Calculated properties

Al$_5$P$_2$Sb$_3$ (100) surface (space group Imm2, orthorhombic), 6.2 Å thin film; DFT-LDA (remark: doubtful: it includes the strain energy of another functional's geometry); surface energy: 0.85 J/m²